Compound	System	Functional	Remark	Result
Ge(110) surface with its remaining dangling bonds terminated by H	reaction Ge2H6(g) → GeH3* + GeH3* (dissociative adsorption) at two bonded surface atoms (bare Ge and bare Ge), 1.36 nm² cell	r2SCAN+rVV10	this method missed its lab check on barriers; other bonds change too; the product isn't quite the equation's	reverse barrier height Eb,rev 0.84 eV
α-cristobalite SiO2(101) with 4.9 Si-H per nm²	etch step (*O)3SiH + HF(g) + NH3(g) → (*O)2SiHF + *OH + NH3(g) (HF breaking the Si-O back bond, with NH3 as the proton's relay), 1.63 nm² cell	HSE06-D3(BJ)//r2SCAN+rVV10 with a CCSD(T) cluster correction	r2SCAN+rVV10 missed its lab check on barriers; a higher saddle may lie on the way; the saddle covers only a later part of the step; the saddle covers only part of the step	ΔE‡_rev (adsorbed products → TS) 0.22 eV
non-defect Ga-O bond near the interface of a-InGaZn4O7 covered by a-Al2O3	0.3 Å into the amorphous InGaZn4O7 from interface 1, total charge 0, reaction: Ga-O + H2 → Ga-H + H-O	HISS	one path at one site in one model; an end point may not be fully relaxed; the products have a lower arrangement; not checked against measurements	back-reaction barrier, Eb,rev 0.40 eV; reaction energy, ΔE 0.74 eV
a Ge dangling bond (backed by three O) near the interface of GeO2 on Ge(001)	3.7 Å into the amorphous GeO2 from interface 2, total charge 0, reaction: Ge-H + H′2 → Ge-H′ + HH′	r2SCAN+rVV10	one path at one site in one model; the products have a lower arrangement; not checked against measurements	back-reaction barrier, Eb,rev 2.85 eV; reaction energy, ΔE 0.28 eV
near-interface Si dangling bond with three O neighbours in SiO2/Si(001) (model 2)	2.6 Å into the amorphous SiO2 from interface 1, total charge 0, reaction: Si• + H2 → Si-H + H	LC-ωPBE	one path at one site in one model; the products have a lower arrangement; the same calculation in HSE06 missed its lab check	back-reaction barrier, Eb,rev 0.38 eV
GaN(0001), with three Cl for every four top Ga atoms	etch step *GaCl + HCl(g) → *GaCl-Cl + H (on 1 N) (HCl splitting its H-Cl bond), at a site where one N atom starts bonded to Ga at 1.93, Ga at 1.94, Ga at 1.95, Ga at 1.98 Å, 1.05 nm² cell	r2SCAN+rVV10	not checked against measurements; a higher saddle may lie on the way; a lower path may exist; the polar slab has an unscreened field; the saddle covers only a later part of the step; the saddle covers only part of the step	transition-state energy relative to the final state, ETS − EFS 1.05 eV
Si0.5Ge0.5(100)-(2×1):H (one H per dimer atom)	etch step (*Ge)(*GeH)(*Si)SiF + HF(g) + H2O(g) → (*GeH)(*Si)SiF2 + *GeH + H2O(g) (HF breaking the Si-Ge back bond, with H2O as the proton's relay), at the Si that starts bonded to F at 1.61, Si at 2.36, Ge at 2.39 and Ge at 2.46 Å, whose 2.39 Å bond breaks, 1.22 nm² cell	rev-vdW-DF2//r2SCAN+rVV10	r2SCAN+rVV10 missed its lab check on barriers; a higher saddle may lie on the way; one random arrangement of the alloy; the saddle covers only a later part of the step; the saddle covers only part of the step	ΔE‡_rev (adsorbed products → TS) 1.07 eV
N dangling bond (backed by two Si) near the interface of Si3N4 on the polar faces of GaN	1.8 Å into the amorphous Si3N4 from interface 2, the N face, (000-1), of GaN against Si3N4, total charge 0, reaction: among the atoms of N• + H2, a step that breaks N-H and N-H and forms N-H	RPBE	one path at one site in one model; a more direct path may be much lower; more than one step, with one saddle converged; the products have a lower arrangement; not checked against measurements	back-reaction barrier, Eb,rev 0.06 eV
clean (110) facet of rutile-structured TiO2	etch step *TiBr + HBr(g) → *TiBr-Br + H (on 1 O) (HBr splitting its H-Br bond; once the site has reacted with 1 HBr), 1.15 nm² cell	r2SCAN+rVV10	not checked against measurements; a barrierless path may exist; a higher saddle may lie on the way; a lower path may exist; other bonds change too; sensitive to the slab's thickness; the product isn't quite the equation's; the saddle covers only a later part of the step; the saddle covers only part of the step	transition-state energy relative to the final state, ETS − EFS 0.37 eV
V_O near the a-Al2O3/a-InGa3Zn2O8 interface	0.4 Å into the amorphous Al2O3 from interface 2, total charge +1, reaction: H in the O vacancy → the vacancy + H on a nearby anion	HISS	one path at one site in one model; the products have a lower arrangement; not checked against measurements	back-reaction barrier, Eb,rev 0.37 eV; reaction energy, ΔE 1.50 eV
regular Si-N bond near the interface of Si3N4 on Si(001)	0.5 Å into the Si from interface 1, total charge 0, reaction: Si-N + H2O → Si-OH + H-N	DFT (r2SCAN)	one path at one site in one model; not checked against measurements	back-reaction barrier, Eb,rev 0.63 eV
dangling bond of N3≡Ga• type near the GaN(1-100)/SiO2 interface	0.7 Å into the GaN from interface 1, total charge 0, reaction: Ga• + H2 → Ga-H + H	DFT (r2SCAN)	one path at one site in one model; the end was held apart, and is no minimum; a doubtful saddle; no saddle lies above both ends; not checked against measurements	back-reaction barrier, Eb,rev 0.00 eV